Simulation summary

BiCsMgSe3 (Cmcm) | r2SCANh | total magnetic moment per atom: 0.00 μ_B/atom
Ni3W (Pmmn) | r2SCAN+rVV10 | K_0: 281 GPa
Sm2InTe (Cmcm) | r2SCAN+rVV10 | volume per atom: 30.0 A^3/atom
B3Mn2 (Cmcm) | DFT-r2SCAN | volume per atom: 8.2 A^3/atom